Simulation summary

DFT (r2SCAN) gives LuAgS2 (I41/amd) an atomic volume of 21.1 Å^3/atom.
DFT (r2SCAN) gives HfAlB4 (P6/mmm) a λ at the reflectance dip of 420 nm and a reflectivity at the dip wavelength of 38 %.